Simulation summary

CdSn2Te2Se in C2 | r2SCAN | computed band gap: 0.00 eV
ordered Mg$_{0.5}$Hg$_{0.5}$Te in Pmn2$_1$, no. 31 | r2SCAN | electron effective mass: 0.09 m_e
Pt$_2$TiS$_3$Se$_3$ in Cm, no. 8, under biaxial strain of -1.5% in the (001) plane | RS-DDH | computed smallest direct gap: 0.895 eV
Al$_5$P$_3$O$_3$ in Pmm2, no. 25 | SevenNet-0 (machine-learned potential) | lowest optical phonon at the zone centre (negative if imaginary): 86.97 cm⁻¹
GaCoHfMg in F-43m, no. 216, cell parameters taken from MgHfRhGa | r2SCAN | magnetic moment: 0.34 μB/atom
orthorhombic cadmium stannate, ε_[001] = +2.25%, uniaxial | evGW@r2SCAN | computed smallest direct gap: 1.988 eV
scandium oxybromide (ScOBr) in Imma, no. 74 | BEEF-vdW | lowest optical phonon at the zone centre (negative if imaginary): 39.36 cm⁻¹
Al$_2$RhV$_5$ in P-4m2, no. 115 | PBEsol | density of states within about 0.2 eV of the Fermi level: 0.766 states/eV per atom | shear modulus (Hill average): 96.89 GPa | Young's modulus (Hill average): 248.4 GPa | elastic constant C11: 335.3 GPa | elastic constant C12: 120.4 GPa | elastic constant C13: 103.5 GPa
Zn$_3$CdS$_3$Se in R3m, no. 160 | PBEsol | elastic Debye temperature: 289.7 K
delafossite silver indium oxide in R-3m, no. 166 | PBEsol on HSE06 bands with spin–orbit coupling | electron mobility at 300 K (mean over directions): 302.2 cm²/(V s) | electron mobility at 300 K (in the basal plane): 268.3 cm²/(V s) | electron mobility at 300 K (along c): 370.1 cm²/(V s) | electron mobility at 300 K (along the stress): 268.3 cm²/(V s) | electron mobility at 300 K (across the stress, on average): 319.2 cm²/(V s) | hole mobility at 300 K (mean over directions): 15.97 cm²/(V s) [measured: AgInO2 (delafossite, R-3m): electron mobility = 1.4 cm²/(V s) (film, 3.3e+20 carriers per cm³, 298 K, Hall mobility, n-type, Sn doped), electron mobility = 1.4 cm²/(V s) (film, 3.3e+20 carriers per cm³, 298 K, Hall mobility, Sn-doped, degenerate n-type)]
YTlSSe in P-6m2 | LC-ωPBE | volume: 27.4 Å³/atom
Mg$_4$Cl$_3$FAt$_4$ in I-42m, no. 121 | PET-MAD-S 1.6+D3(BJ) (machine-learned potential) (remark: without LO-TO splitting) | highest zone-center phonon: 321 cm-1
BiMn$_2$S in R-3m, no. 166 | PBEsol | elastic constant C12: 46.11 GPa | elastic constant C13: 44.25 GPa | elastic constant C33: 109.8 GPa | elastic constant C44: 56.01 GPa | largest spin moment on one atom: 3.216 μB | Poisson's ratio (Hill average): 0.266
Sr$_5$SeS$_3$Te in Cm, no. 8 | r2SCAN | lattice constant a: 13.89 Å | lattice constant b: 6.260 Å | lattice constant c: 9.833 Å | density: 4.064 g/cm³ | mean distance to the nearest neighbour: 3.015 Å | β of the conventional cell: 134.9 °
SnAu$_5$ in R32, no. 155 | rev-vdW-DF2 | density of states within about 0.2 eV of the Fermi level: 0.285 states/eV per atom
InGa4P4Sb in Cm | N12 (remark: doubtful) | hole mass (harmonic mean over directions): 0.304 m_e
Al$_2$InScN$_4$ in P-4m2, no. 115 | PBEsol | hole mass (harmonic mean over directions): 0.997 m_e | shear modulus (Hill average): 68.08 GPa | Young's modulus (Hill average): 179.9 GPa | elastic constant C11: 299.6 GPa | elastic constant C12: 64.09 GPa
NaTlTeSe4 in Cm | r2SCAN+SOC (remark: doubtful: it includes the strain energy of another functional's geometry) | formation energy: -0.37 eV/atom
ScRhSe in F-43m | MACE-MPA-0 (machine-learned potential) | lowest optical phonon at the zone centre (negative if imaginary): 124.5 cm⁻¹
RhLiTe$_2$ in P-3m1, no. 164 | PBEsol | lowest optical phonon at the zone centre (negative if imaginary): 134.4 cm⁻¹
scheelite-type yttrium orthovanadate | r2SCAN+D3(BJ) | formation energy: -3.30 eV/atom
B19 IrW in Pmma, no. 51, under biaxial strain of -0.8% in the (001) plane | r2SCAN (remark: without LO-TO splitting) | highest zone-center phonon: 190 cm-1
Al$_3$CuFe$_2$ in P4/mmm, no. 123 | PBEsol | transverse speed of sound in a polycrystal: 3.963 km/s | elastic Debye temperature: 575.3 K
PbCd4SeTe4 in I4/mmm | HISS | computed band gap: 0.00 eV
AgZr$_2$Y$_2$ in I4/mmm, no. 139 | PBEsol (remark: without LO-TO splitting) | highest zone-center phonon: 175 cm-1
Ba$_4$AsBiO in I4mm, no. 107 | r2SCAN+D3(BJ)-ATM | volume: 35.2 Å³/atom
Mn$_2$Ca$_3$O$_5$ in Immm, no. 71 | PBEsol | lowest optical phonon at the zone centre (negative if imaginary): 111.8 cm⁻¹
GaCdAsS in R3m, no. 160, under biaxial strain of -2% in the (0001) plane | HLE17 | computed band gap: 1.03 eV
ordered ZrS$_{1.5}$Te$_{0.5}$ in P3m1, no. 156 | vdW-DF-C09 | lowest optical phonon at the zone centre (negative if imaginary): 38.01 cm⁻¹
Al$_2$AgS$_3$I in Cm, no. 8 | r2SCAN | lattice constant a: 12.82 Å | lattice constant b: 3.748 Å | lattice constant c: 7.257 Å | density: 3.708 g/cm³ | mean distance to the nearest neighbour: 2.330 Å | β of the conventional cell: 98.69 °
Sc$_4$La in I4/mmm, no. 139, ε_[001] = +1.2%, uniaxial | SevenNet-l3i5 (machine-learned potential) | volume: 26.6 Å³/atom
Sr$_2$BaSiO$_5$ in Fmmm, no. 69 | SG4 (remark: doubtful: it includes the strain energy of another functional's geometry) | energy of mixing from Ba3SiO5 and Sr3SiO5 in the I4/mcm structure: 38.53 meV/atom